Simulation summary

Formula  Symmetry  Theory  Result
ZnRh5Y2Ge2  P4/mbm  DFT (r2SCAN)  C_abs/V of a small sphere in water (400–700 nm) 18 μm²/μm³; C_abs/V of a small sphere in water (700–1350 nm) 4.5 μm²/μm³
B1 LiCl  -  DFT (r2SCAN)  Li–Cl nearest-neighbor distance 2.56 Å
Zn5Sc  C2/m  DFT (r2SCAN)  V_zz(Sc) -1.77 ×10²¹ V/m²; electric field gradient asymmetry η at the scandium nucleus 0.44; magnitude of e²qQ/h at the Sc site 9.43 MHz; maximum scandium nuclear quadrupole resonance (NQR) frequency 1.98 MHz
PuCoZnO6  P-31c  r2SCAN+U  net spin moment 0.11 μ_B/atom
Y5CaS6  C2/m  DFT (r2SCAN)  mean Ca Bader volume 12.7 Å³; mean Y Bader volume 15.4 Å³; mean S Bader volume 27.7 Å³
ZnAgCu2Mg2Sc2  P-4m2  DFT (r2SCAN)  3d orbital population per Zn atom (occupied states) 10; mean energy of the filled zinc 3d states measured from the Fermi level -7.40 eV
C12H12CoN4O4  C2/c  r2SCAN+rVV10  2p orbital population per N atom (occupied states) 3.8; centroid of the occupied N 2p PDOS (E_VBM = 0) -5.65 eV; 1s orbital population per H atom (occupied states) 0.6; centroid of the occupied H 1s PDOS (E_VBM = 0) -7.11 eV
Zr2MnRb2Se6  C2/m  r2SCAN+rVV10  effective mass of holes in the b direction 1.7 m_e; hole mass along the a-axis 2.3 m_e; hole effective mass perpendicular to the ab plane 26 m_e
BaScAs2O8  C2/m  DFT (r2SCAN)  orbital-resolved DOS at E_F for Ba 5d (eV⁻¹ per Ba atom) 0.018; orbital-resolved DOS at E_F for Sc 3d (eV⁻¹ per Sc atom) 0.039; orbital-resolved DOS at E_F for As 4s (eV⁻¹ per As atom) 0.00; orbital-resolved DOS at E_F for As 4p (eV⁻¹ per As atom) 0.007; orbital-resolved DOS at E_F for O 2p (eV⁻¹ per O atom) 0.52
Ga4Pt2MgY  Amm2  DFT (r2SCAN)  mean Bader effective charge Q_B of Y 1.73 e; mean Bader effective charge Q_B of Mg 1.61 e; mean Bader effective charge Q_B of Pt -1.78 e; mean Bader effective charge Q_B of Ga 0.06 e
Pa3Sb4  I-43d  r2SCAN+rVV10  Pa–Sb nearest-neighbor distance 3.13 Å
Sm3PrS6  P21/m  r2SCAN+rVV10  density-of-states mass of conduction electrons 0.89 m_e; effective DOS N_c (T = 300 K) 2.1e+19 per cm³; energy separation between the two lowest conduction bands 0.57 eV; effective hole mass 0.76 m_e; hole density-of-states effective mass 0.98 m_e; effective density of states at the valence band edge at 300 K 2.4e+19 per cm³
GaInBaF6  P3m1  DFT (r2SCAN)  4s orbital population per Ga atom (occupied states) 0.4; centroid of the occupied Ga 4s PDOS (E_VBM = 0) -7.63 eV; 4p orbital population per Ga atom (occupied states) 0.6; centroid of the occupied Ga 4p PDOS (E_VBM = 0) -5.83 eV; 2p orbital population per F atom (occupied states) 5.6; centroid of the occupied F 2p PDOS (E_VBM = 0) -4.39 eV
PtNaF6  R-3  DFT (r2SCAN)  mean Na Bader volume 8.3 Å³; mean Pt Bader volume 11.2 Å³; mean F Bader volume 15.7 Å³
C9H14Br2O2  P-1  hybrid DFT (HSE06)  calculated VBM–CBM gap 6.02 eV
SnGe7  P-43m  DFT (r2SCAN)  formation energy from the elements 0.04 eV per atom